Relaxed structures from a DFT study of interstitial Ge at the perfect screw dislocation in Si (Fd-3m)

They can include metastable forms and reference structures, such as a clean host or a free molecule. Learned potentials proposed many of the starting structures, and made any amorphous part.

The defect in the dipole's cell (GeSi576, charge -1, net moment 1 μB), relaxed in r2SCAN:
577
Lattice="20.3435 -18.8596 1.9249 19.8426 18.8596 -1.9245 0 0 15.3992" pbc="T T T"
Si 28.89 9.812 -0.953
Si 13.284 8.967 -0.693
Si 26.656 9.07 -0.727
Si 13.279 6.611 -0.627
Si 15.504 9.774 -0.553
Si 24.412 13.01 -0.573
Si 17.764 5.874 -0.46
Si 24.438 5.925 -0.528
Si 19.974 9.038 -0.492
Si 22.195 9.844 -0.533
Si 15.502 12.132 -0.521
Si 22.19 12.202 -0.482
Si 19.982 6.682 -0.449
Si 17.721 12.934 -0.443
Si 17.791 3.52 -0.32
Si 17.697 15.289 -0.309
Si 19.909 16.105 -0.288
Si 13.569 -0.456 0.049
Si 15.733 0.359 -0.028
Si 39.048 0.382 0.018
Si 19.848 18.457 -0.04
Si 5.599 0.442 0.083
Si 24.654 -3.493 0.388
Si 13.504 -2.815 0.36
Si 5.487 2.787 0.359
Si 34.492 3.442 0.39
Si 26.878 -2.683 0.526
Si 32.261 2.611 0.519
Si 11.319 -3.705 0.645
Si 7.718 3.511 0.608
Si 11.307 -6.024 0.72
Si 7.712 5.887 0.702
Si 29.151 -6.657 0.839
Si 30.015 6.655 0.847
Si 30.02 9.017 0.921
Si 9.055 -6.689 1.045
Si 9.926 6.657 1.047
Si 9.927 9.022 0.966
Si 31.371 -5.891 1.156
Si 27.771 3.619 1.228
Si 27.772 5.956 1.169
Si 12.161 9.771 1.185
Si 25.544 9.853 1.24
Si 31.326 -3.514 1.262
Si 12.204 2.676 1.349
Si 14.411 5.84 1.342
Si 25.544 12.216 1.302
Si 6.765 -2.665 1.379
Si 16.632 6.644 1.438
Si 23.323 6.706 1.407
Si 16.626 9.001 1.387
Si 23.318 9.064 1.375
Si 18.847 9.805 1.432
Si 14.379 12.922 1.389
Si 4.546 -3.486 1.501
Si 33.559 -2.792 1.532
Si 25.573 2.788 1.53
Si 14.426 3.482 1.49
Si 21.103 5.903 1.483
Si 18.84 12.16 1.474
Si 21.057 12.968 1.465
Si 10.286 -0.552 1.604
Ge 29.941 -0.319 1.557
Si 18.916 2.733 1.638
Si 21.127 3.546 1.615
Si 21.03 15.322 1.605
Si 33.436 -0.447 1.832
Si 23.384 -0.375 1.92
Si 35.679 0.342 1.939
Si 2.195 0.417 1.909
Si 12.405 0.352 1.882
Si 18.983 0.382 1.906
Si 25.57 0.438 1.86
Si 16.778 -0.436 1.955
Si 6.68 -0.34 2.028
Si 19.154 -16.125 2.185
Si 21.366 -15.306 2.204
Si 21.288 -3.537 2.209
Si 16.832 -2.789 2.185
Si 21.349 -12.95 2.334
Si 19.092 -6.703 2.338
Si 21.311 -5.893 2.348
Si 14.62 -3.594 2.29
Si 23.502 -2.721 2.255
Si 35.642 2.69 2.265
Si 4.361 3.577 2.285
Si 16.87 -12.233 2.375
Si 23.568 -12.144 2.408
Si 16.872 -9.872 2.424
Si 23.573 -9.784 2.44
Si 19.095 -9.062 2.381
Si 14.631 -5.949 2.42
Si 14.645 -13.047 2.466
Si 25.807 -6.609 2.511
Si 10.155 -2.776 2.512
Si 12.412 -9.099 2.623
Si 25.793 -8.969 2.575
Si 12.416 -6.749 2.631
Si 28.058 -3.442 2.57
Si 31.146 3.464 2.568
Si 28.044 -5.823 2.702
Si 8.814 2.867 2.654
Si 31.143 5.832 2.703
Si 8.712 0.561 2.932
Si 28.893 9.821 2.901
Si 7.935 -5.869 3.037
Si 11.059 5.85 3.039
Si 32.506 -6.735 3.092
Si 28.901 2.872 3.127
Si 26.662 6.709 3.145
Si 26.662 9.067 3.136
Si 7.947 -3.499 3.156
Si 30.239 -2.61 3.169
Si 11.061 3.483 3.18
Si 13.286 6.63 3.223
Si 13.281 8.99 3.153
Si 24.439 5.928 3.328
Si 15.505 9.782 3.294
Si 22.192 9.838 3.313
Si 15.499 12.139 3.324
Si 24.408 13.001 3.265
Si 34.703 -3.58 3.445
Si 28.753 0.589 3.417
Si 17.756 5.867 3.386
Si 19.976 6.676 3.397
Si 19.97 9.032 3.355
Si 22.187 12.196 3.364
Si 17.719 12.939 3.406
Si 3.396 -2.718 3.483
Si 15.564 2.694 3.472
Si 17.78 3.51 3.524
Si 24.457 3.572 3.455
Si 17.698 15.294 3.538
Si 36.92 -2.785 3.555
Si 22.245 2.766 3.561
Si 19.909 16.107 3.564
Si 3.245 -0.377 3.82
Si 26.68 -0.361 3.837
Si 36.879 -0.433 3.798
Si 15.604 0.352 3.829
Si 22.297 0.414 3.823
Si 39.084 0.382 3.844
Si 19.847 18.457 3.83
Si 13.379 -0.463 3.93
Si 20.106 -0.405 3.852
Si 32.446 0.35 3.91
Si 5.409 0.437 3.897
Si 22.494 -16.092 4.102
Si 18.018 -15.353 4.14
Si 17.953 -3.574 4.125
Si 20.164 -2.757 4.102
Si 24.639 -3.494 4.247
Si 13.49 -2.807 4.208
Si 5.474 2.796 4.209
Si 18.002 -12.995 4.278
Si 24.69 -12.928 4.335
Si 20.223 -12.184 4.267
Si 20.22 -9.827 4.308
Si 22.443 -9.02 4.349
Si 15.755 -6.733 4.332
Si 22.44 -6.662 4.298
Si 17.973 -5.929 4.256
Si 34.514 3.479 4.255
Si 13.531 -12.255 4.438
Si 15.754 -9.091 4.365
Si 24.663 -5.854 4.395
Si 26.862 -2.687 4.378
Si 32.293 2.674 4.404
Si 26.913 -12.144 4.505
Si 13.536 -9.9 4.502
Si 26.917 -9.788 4.516
Si 11.259 -3.531 4.458
Si 7.659 3.686 4.493
Si 11.266 -5.906 4.555
Si 30.379 -0.527 4.557
Si 7.672 6.005 4.567
Si 29.158 -6.672 4.685
Si 30.012 6.647 4.696
Si 29.146 -9.033 4.761
Si 9.933 9.026 4.816
Si 30.018 9.01 4.768
Si 9.051 -6.674 4.902
Si 9.924 6.668 4.892
Si 31.405 -5.989 5
Si 31.4 -3.657 5.04
Si 27.782 5.92 5.049
Si 27.79 3.56 5.137
Si 12.167 9.767 5.052
Si 25.531 9.87 5.083
Si 6.772 -2.696 5.2
Si 12.212 2.647 5.225
Si 14.408 5.829 5.189
Si 16.626 8.999 5.234
Si 23.312 9.066 5.224
Si 25.53 12.224 5.152
Si 14.388 12.913 5.247
Si 4.551 -3.502 5.339
Si 14.432 3.467 5.343
Si 21.096 5.905 5.331
Si 16.63 6.64 5.287
Si 23.314 6.709 5.256
Si 18.848 9.805 5.279
Si 18.843 12.163 5.321
Si 21.063 12.972 5.313
Si 33.594 -2.805 5.383
Si 25.57 2.788 5.392
Si 8.69 0.532 5.452
Si 18.906 2.735 5.483
Si 21.117 3.55 5.462
Si 21.04 15.329 5.452
Si 6.572 -0.372 5.733
Si 33.666 -0.447 5.718
Si 18.97 0.382 5.727
Si 25.599 0.442 5.728
Si 16.78 -0.438 5.754
Si 23.402 -0.374 5.79
Si 2.206 0.416 5.805
Si 35.834 0.358 5.783
Si 12.298 0.321 5.875
Si 19.161 -16.127 6.026
Si 21.373 -15.315 6.048
Si 16.825 -2.789 6.025
Si 14.615 -3.598 6.134
Si 21.285 -3.535 6.063
Si 23.498 -2.719 6.114
Si 35.676 2.699 6.111
Si 4.358 3.573 6.139
Si 21.353 -12.959 6.18
Si 16.88 -12.218 6.227
Si 19.098 -9.055 6.233
Si 19.092 -6.699 6.191
Si 21.311 -5.891 6.2
Si 14.659 -13.023 6.327
Si 23.573 -12.155 6.257
Si 16.877 -9.86 6.276
Si 23.568 -9.799 6.288
Si 14.631 -5.953 6.26
Si 12.406 -9.095 6.445
Si 25.795 -9.016 6.42
Si 12.408 -6.737 6.432
Si 25.792 -6.655 6.357
Si 28.021 -3.511 6.416
Si 8.822 2.754 6.361
Si 31.123 3.466 6.439
Si 28.021 -5.875 6.546
Si 10.163 -2.885 6.504
Si 31.132 5.838 6.559
Si 28.889 9.817 6.745
Si 10.265 -0.579 6.78
Si 7.918 -5.865 6.893
Si 30.445 -0.621 6.932
Si 11.043 5.845 6.883
Si 32.514 -6.743 6.973
Si 7.916 -3.499 7.033
Si 30.282 -2.939 6.955
Si 11.03 3.477 7.003
Si 26.64 6.749 6.97
Si 13.287 8.96 7.002
Si 26.649 9.091 6.973
Si 28.906 2.75 7.052
Si 13.281 6.606 7.07
Si 15.506 9.769 7.145
Si 24.41 13.014 7.122
Si 17.761 5.875 7.237
Si 24.43 5.933 7.175
Si 19.978 6.684 7.248
Si 19.971 9.04 7.206
Si 22.193 9.847 7.164
Si 15.506 12.127 7.177
Si 22.188 12.205 7.216
Si 34.72 -3.592 7.297
Si 3.413 -2.717 7.325
Si 15.578 2.702 7.33
Si 24.443 3.578 7.305
Si 17.724 12.932 7.257
Si 36.931 -2.788 7.412
Si 22.23 2.769 7.407
Si 17.787 3.521 7.377
Si 17.704 15.287 7.392
Si 19.914 16.103 7.413
Si 13.567 -0.455 7.745
Si 3.374 -0.375 7.682
Si 20.056 -0.405 7.697
Si 26.651 -0.383 7.721
Si 36.905 -0.438 7.681
Si 32.478 0.318 7.658
Si 15.731 0.36 7.666
Si 22.251 0.416 7.659
Si 39.085 0.386 7.708
Si 19.855 18.455 7.664
Si 5.598 0.441 7.782
Si 22.49 -16.091 7.96
Si 18.042 -15.341 7.987
Si 17.941 -3.569 7.973
Si 20.151 -2.756 7.951
Si 28.759 0.546 8.017
Si 18.014 -12.987 8.125
Si 20.232 -12.181 8.113
Si 22.438 -6.666 8.147
Si 17.965 -5.925 8.106
Si 24.639 -3.509 8.094
Si 13.504 -2.814 8.058
Si 5.486 2.785 8.059
Si 34.531 3.47 8.095
Si 24.691 -12.931 8.194
Si 20.224 -9.826 8.156
Si 15.75 -9.087 8.216
Si 22.445 -9.022 8.197
Si 15.745 -6.73 8.184
Si 24.661 -5.867 8.239
Si 26.86 -2.707 8.236
Si 32.313 2.651 8.225
Si 13.522 -12.238 8.29
Si 13.522 -9.873 8.35
Si 11.319 -3.704 8.343
Si 7.717 3.507 8.307
Si 26.906 -12.132 8.403
Si 26.911 -9.783 8.395
Si 11.307 -6.022 8.418
Si 7.711 5.881 8.403
Si 29.153 -6.683 8.538
Si 30.013 6.669 8.546
Si 29.148 -9.043 8.616
Si 30.02 9.028 8.621
Si 9.055 -6.685 8.744
Si 9.926 6.648 8.749
Si 9.929 9.01 8.67
Si 31.391 -5.972 8.872
Si 31.398 -3.628 8.942
Si 27.753 3.683 8.927
Si 27.759 6.006 8.865
Si 12.17 9.738 8.893
Si 25.536 9.872 8.937
Si 12.203 2.676 9.049
Si 14.41 5.839 9.042
Si 25.54 12.23 9.001
Si 6.763 -2.665 9.079
Si 16.632 6.643 9.138
Si 23.313 6.715 9.106
Si 16.626 9 9.089
Si 23.313 9.072 9.074
Si 18.847 9.805 9.132
Si 14.388 12.901 9.095
Si 4.543 -3.484 9.199
Si 33.604 -2.818 9.231
Si 25.566 2.793 9.229
Si 14.425 3.482 9.19
Si 21.096 5.908 9.182
Si 18.839 12.16 9.177
Si 21.057 12.968 9.166
Si 10.286 -0.55 9.302
Si 18.906 2.736 9.337
Si 21.116 3.552 9.315
Si 21.028 15.322 9.31
Si 33.585 -0.466 9.548
Si 23.331 -0.38 9.623
Si 2.2 0.416 9.612
Si 12.405 0.352 9.582
Si 18.962 0.385 9.608
Si 25.501 0.432 9.559
Si 35.777 0.354 9.624
Si 16.764 -0.435 9.655
Si 6.677 -0.34 9.729
Si 19.165 -16.123 9.881
Si 21.373 -15.306 9.902
Si 21.278 -3.54 9.908
Si 16.828 -2.788 9.885
Si 21.35 -12.951 10.033
Si 19.09 -6.702 10.038
Si 21.308 -5.895 10.048
Si 14.617 -3.593 9.989
Si 23.488 -2.723 9.955
Si 35.671 2.699 9.965
Si 4.361 3.575 9.986
Si 16.884 -12.221 10.074
Si 23.568 -12.148 10.107
Si 16.877 -9.864 10.124
Si 23.567 -9.791 10.139
Si 19.098 -9.058 10.081
Si 14.631 -5.948 10.12
Si 14.661 -13.027 10.166
Si 25.792 -6.631 10.21
Si 10.155 -2.774 10.211
Si 12.413 -9.094 10.323
Si 25.787 -8.986 10.275
Si 12.416 -6.745 10.33
Si 28.039 -3.503 10.269
Si 31.16 3.489 10.258
Si 28.029 -5.869 10.396
Si 8.812 2.866 10.355
Si 31.152 5.852 10.397
Si 28.78 0.578 10.482
Si 8.711 0.56 10.632
Si 28.892 9.83 10.599
Si 7.934 -5.864 10.736
Si 11.059 5.847 10.743
Si 32.524 -6.779 10.81
Si 30.281 -2.848 10.831
Si 28.91 2.883 10.771
Si 26.646 6.746 10.834
Si 26.654 9.094 10.833
Si 7.947 -3.496 10.855
Si 11.06 3.481 10.883
Si 13.287 6.622 10.93
Si 13.285 8.98 10.866
Si 24.432 5.937 11.023
Si 15.507 9.776 11
Si 22.19 9.84 11.016
Si 15.502 12.132 11.034
Si 24.407 13.002 10.969
Si 24.446 3.581 11.147
Si 17.755 5.868 11.088
Si 19.973 6.678 11.099
Si 19.969 9.034 11.057
Si 22.186 12.197 11.066
Si 17.719 12.938 11.111
Si 34.715 -3.604 11.155
Si 3.395 -2.719 11.185
Si 15.562 2.696 11.174
Si 17.777 3.512 11.227
Si 17.691 15.294 11.249
Si 36.926 -2.791 11.259
Si 22.235 2.77 11.256
Si 19.903 16.106 11.27
Si 26.769 -0.331 11.439
Si 3.243 -0.378 11.526
Si 36.892 -0.438 11.517
Si 15.601 0.354 11.534
Si 22.265 0.419 11.521
Si 32.556 0.35 11.534
Si 19.838 18.456 11.546
Si 30.447 -0.615 11.569
Si 13.377 -0.461 11.632
Si 20.083 -0.405 11.552
Si 5.407 0.436 11.601
Si 39.093 0.38 11.553
Si 22.495 -16.094 11.803
Si 18.04 -15.345 11.84
Si 17.95 -3.573 11.825
Si 20.16 -2.756 11.803
Si 24.646 -3.482 11.937
Si 13.491 -2.806 11.909
Si 5.473 2.795 11.911
Si 18.012 -12.989 11.978
Si 24.688 -12.931 12.036
Si 20.231 -12.179 11.968
Si 20.224 -9.822 12.008
Si 22.446 -9.016 12.049
Si 15.756 -6.729 12.032
Si 22.443 -6.656 11.997
Si 17.974 -5.927 11.956
Si 34.529 3.48 11.95
Si 13.541 -12.243 12.137
Si 15.759 -9.086 12.065
Si 24.666 -5.846 12.092
Si 26.869 -2.662 12.056
Si 32.311 2.672 12.079
Si 26.911 -12.15 12.206
Si 13.54 -9.89 12.201
Si 26.912 -9.795 12.217
Si 11.259 -3.528 12.158
Si 7.658 3.685 12.195
Si 11.267 -5.902 12.255
Si 7.67 6.005 12.269
Si 29.149 -6.687 12.389
Si 30.018 6.658 12.387
Si 29.142 -9.045 12.462
Si 9.93 9.029 12.521
Si 30.02 9.019 12.464
Si 9.051 -6.667 12.602
Si 9.922 6.67 12.594
Si 31.404 -6.029 12.705
Si 27.782 5.939 12.706
Si 31.405 -3.71 12.767
Si 27.779 3.59 12.764
Si 12.164 9.77 12.759
Si 25.532 9.87 12.791
Si 6.773 -2.696 12.901
Si 12.213 2.646 12.928
Si 14.41 5.827 12.895
Si 16.627 8.997 12.939
Si 23.312 9.066 12.925
Si 25.531 12.224 12.857
Si 4.551 -3.501 13.042
Si 14.433 3.465 13.047
Si 21.096 5.906 13.032
Si 16.631 6.638 12.991
Si 23.315 6.709 12.957
Si 18.849 9.805 12.982
Si 18.844 12.162 13.025
Si 14.38 12.915 12.95
Si 21.063 12.971 13.015
Si 33.588 -2.816 13.075
Si 25.572 2.794 13.069
Si 8.691 0.531 13.154
Si 18.907 2.735 13.184
Si 21.118 3.551 13.163
Si 21.039 15.328 13.155
Si 33.619 -0.462 13.438
Si 6.573 -0.372 13.434
Si 23.423 -0.367 13.446
Si 18.971 0.383 13.435
Si 25.634 0.445 13.354
Si 16.78 -0.437 13.46
Si 35.799 0.345 13.487
Si 2.199 0.414 13.514
Si 12.298 0.321 13.578
Si 19.165 -16.128 13.732
Si 16.827 -2.787 13.727
Si 21.376 -15.315 13.751
Si 14.616 -3.596 13.835
Si 21.292 -3.53 13.759
Si 23.506 -2.71 13.806
Si 35.666 2.687 13.815
Si 4.358 3.575 13.842
Si 21.354 -12.959 13.882
Si 16.885 -12.215 13.926
Si 19.101 -9.052 13.933
Si 19.096 -6.696 13.891
Si 21.316 -5.886 13.9
Si 30.342 -0.593 13.948
Si 14.664 -13.021 14.024
Si 23.573 -12.154 13.958
Si 16.88 -9.858 13.976
Si 23.568 -9.797 13.989
Si 14.633 -5.951 13.961
Si 12.409 -9.089 14.145
Si 25.795 -9.012 14.119
Si 12.41 -6.733 14.132
Si 25.792 -6.649 14.055
Si 28.012 -3.497 14.091
Si 8.822 2.755 14.061
Si 31.144 3.485 14.115
Si 28.016 -5.863 14.242
Si 10.164 -2.885 14.205
Si 31.141 5.851 14.249
Si 10.265 -0.58 14.483
Si 7.918 -5.864 14.595
Si 30.245 -2.843 14.586
Si 11.042 5.846 14.584
Si 32.507 -6.738 14.69
Si 7.917 -3.499 14.734
Si 28.903 2.844 14.656
Si 11.029 3.478 14.704
Si 26.655 6.719 14.668
Si 34.694 -3.589 15.009
Si 3.413 -2.718 15.028
Si 15.582 2.7 15.032
Si 24.454 3.57 14.999
Si 36.908 -2.786 15.118
Si 28.747 0.568 15.085
Si 22.241 2.766 15.103
Si 32.245 0.275 15.307
Si 22.294 0.414 15.347
Si 3.375 -0.375 15.385
Si 20.086 -0.403 15.393
Si 26.659 -0.368 15.365
Si 36.854 -0.437 15.401
Si 22.489 -16.091 15.665
Si 18.033 -15.348 15.689
Si 17.948 -3.566 15.673
Si 20.16 -2.754 15.65
Si 18.01 -12.992 15.827
Si 20.229 -12.182 15.814
Si 22.445 -6.659 15.848
Si 17.968 -5.922 15.806
Si 24.691 -12.928 15.895
Si 20.225 -9.825 15.856
Si 15.753 -9.084 15.916
Si 22.446 -9.017 15.898
Si 15.749 -6.727 15.883
Si 24.668 -5.853 15.939
Si 13.528 -12.232 15.987
Si 13.526 -9.868 16.049
Si 26.906 -12.125 16.104
Si 26.912 -9.774 16.095
Si 29.146 -9.023 16.315
